Experimentally, Bi2Te2Se (R-3m) has a band gap of 0.3 eV (n-type). With GGA-PBEsol, we obtain for Bi2Te2Se(100) surface [P21/m, monoclinic] (12.3 Å thick film) a calculated energy band gap of 0.4 eV.